First-principles data

HISS run on TlAsSe3 in P21, (100) surface, 19.1 Å film finished: ionisation energy = 5.19 eV
DFT (r2SCAN) run on CsKPb2Br6 in Amm2, #38 finished: volumetric mass density = 4.803 g/cm3, ⟨d_NN⟩ = 3.117 Å, a-axis length = 11.37 Å, lattice constant b = 4.461 Å, unit cell dimension c = 14.54 Å, Cs–neighbour distance averaged over the 8 closest atoms = 3.723 Å
optB88-vdW run on Fe3CoPtNi3 in Fmmm, #69, Cu substitutional on Ni (Cu_Ni) (site 1 of 3), Cu doping level: 16.7% (remark: doubtful) finished: M_tot per cell = 23.09 Bohr magnetons
PBEsol+DMFT run on Cr2MoVN4 in P-6m2, #187, (11-20) surface plane, film thickness 4.1 Å (remark: doubtful: the result may owe much to the strain of another method's geometry) finished: largest local d moment surviving at long times in the paramagnet = 2.122 Bohr magnetons, largest unscreened (instantaneous) d-shell local moment = 2.754 Bohr magnetons
HISS run on Sc2Ru3Sn in P-3m1, Fe substituting for Ru (next to 6 Sc and 2 Sn), 1 in 18 finished: density of states within about 0.4 eV of the Fermi energy = 0.358 states/eV per atom, spin polarization near E_F = -2.31 %, M_tot per cell = 2.417 Bohr magnetons, maximum spin magnetic moment on a single atom = 3.229 Bohr magnetons
TM run on Cs4Pb4I7Cl5 in Pm, #6 (remark: doubtful: it includes the strain energy of another functional's geometry) finished: heat of formation = -1.39 eV/atom
DFT (LDA) run on FeAsSe in P21/c, #14, (010) surface plane, film thickness 14.5 Å (remark: doubtful: it includes the strain energy of another functional's geometry) finished: specific surface energy = 1.44 J/m2
PET-OMat-S (machine-learned potential) run on Sc5HfZn6 in Cmmm, (010) surface, 20.9 Å film finished: specific surface energy = 1.20 J/m2
hybrid DFT (HSE06) run on Zr10MoW in P-1 finished: calculated band gap = 0.00 eV
GAM run on Fe5Sn in P-3m1, #164, neutral Fe-site vacancy (V_Fe) (next to 11 Fe and 3 Sn), 36 atoms per supercell finished: density of states within about 0.4 eV of the Fermi energy = 0.663 states/eV per atom, spin polarization near E_F = -48.31 %, M_tot per cell = 75.69 Bohr magnetons, maximum spin magnetic moment on a single atom = 2.961 Bohr magnetons
optPBE-vdW run on La3Ag3Ga6AlIn2 in F222, #22 finished: heat of formation = -0.48 eV/atom
DFT (PBEsol) run on RhCoNiAl3 in P3m1, #156, In substitutional on Al (In_Al) (next to 6 Al, 3 Co, 2 Ni and 3 Rh), In doping level: 16.7% finished: density of states within about 0.4 eV of the Fermi energy = 0.555 states/eV per atom, spin polarization near E_F = -3.88 %, maximum spin magnetic moment on a single atom = 0.631 Bohr magnetons
DFT (r2SCAN) run on CuNi5In2 in Amm2 finished: Ni–neighbour distance averaged over the 12 closest atoms = 2.619 Å
MACE-MPA-0 (machine-learned potential) run on Mn3Fe8Si5 in Pm-3m, #221 finished: volume = 10.7 A^3/atom
DFT (PBEsol) run on CaFeC in P4/nmm, #129, (100) surface plane, film thickness 12.0 Å finished: work function = 3.42 eV
hybrid DFT (HSE06) run on Nb3CN2 in P21, #4, As substitutional on N (As_N) (site 1 of 2), 1 out of 8 finished: energy of substitution = 4.79 eV
HLE17 run on K2BC3N3 in Fdd2, #43, (010) surface plane, film thickness 13.3 Å finished: EA = 2.21 eV
DFT (PBEsol) run on Y3PdAg2 in P-3m1, #164, Cd substitutional on Pd (Cd_Pd), 1 out of 6 finished: density of states within about 0.4 eV of the Fermi energy = 0.719 states/eV per atom
hybrid DFT (HSE06) run on GeP, As substitutional on P (As_P) in a sheet, 1 out of 18 finished: ionisation energy = 6.04 eV
hybrid DFT (HSE06) run on YTlSSe in P63mc finished: heat of formation = -1.62 eV/atom
DFT (PBEsol) run on Ba5SeS3Te in Imm2 (remark: doubtful) finished: conduction-band effective mass = 0.43 m_e
DFT (r2SCAN) run on Sr2Ag3InGa4 in P-4m2, #115, neutral Sr-site vacancy (V_Sr), 30 atoms per supercell finished: density of states within about 0.4 eV of the Fermi energy = 0.462 states/eV per atom
DFT (LDA) run on Ag2SnSe2Te in Cmc21, #36, (010) surface plane, film thickness 11.3 Å finished: ionisation energy = 5.43 eV
DFT (r2SCAN) run on Ba2HgAsSb in P21/m, #11 finished: volume = 37.1 A^3/atom